* Hf3S2SeTe3 (space group R3), sheet, 1 layer: mBEEF CBM depth below vacuum 4.9 eV
* CuAsO4(110) (space group I4_1md), t_film = 4.5 Å: HSE06 CBM depth below vacuum 7.1 eV
* Ga2NP(110) (space group Pmc2_1), t_film = 6.1 Å: HSE06 CBM depth below vacuum 3.4 eV
* RbSnCl3 (rubidium tin chloride) (space group P2_1/m), (100) facet, t_film = 16.5 Å: r2SCAN CBM depth below vacuum 2.5 eV
* VRuO3 (vanadium ruthenium oxide) (space group P-1), (010) facet, t_film = 4.2 Å: r2SCAN CBM depth below vacuum 5.0 eV
* MgMnF4 (magnesium manganese fluoride) (space group C2/c), (001) facet, t_film = 5.5 Å: HISS CBM depth below vacuum 1.9 eV
* SrThCl6 (strontium thorium chloride) (space group R-3), (10-10) facet, t_film = 9.8 Å: SOGGA CBM depth below vacuum 4.0 eV
* CsCl-type KF(110), t_film = 11.2 Å: PBEsol CBM depth below vacuum 0.7 eV
* ordered Rb0.5K2.5As(11-20) (space group P3m1), t_film = 14.4 Å: HSE06 CBM depth below vacuum 2.0 eV
* ordered Si0.5Ge0.5(001) (space group P4_122), 12.5 Å thick hydrogen-passivated film: HSE06 CBM depth below vacuum 3.5 eV
* PtGeTe(010) (space group Pca2_1), t_film = 18.9 Å: r²SCAN+rVV10 CBM depth below vacuum 5.0 eV
* ordered CdS0.4Se0.6(100) (space group C2), t_film = 18.9 Å: PBEsol CBM depth below vacuum 5.1 eV
* HfGeO4(100) (space group P4/nbm), t_film = 12.7 Å: HSE06 CBM depth below vacuum 3.2 eV
* GdNbO4 (space group I41/a), (101) surface, 4.7 Å film: HSE06 CBM depth below vacuum 1.2 eV
* Si (space group P21/m), (100) surface, 14.2 Å film, hydrogen-capped: HSE06 CBM depth below vacuum 3.9 eV
* ordered Sb2Se0.5Te2.5, nanosheet: AM05 CBM depth below vacuum 4.2 eV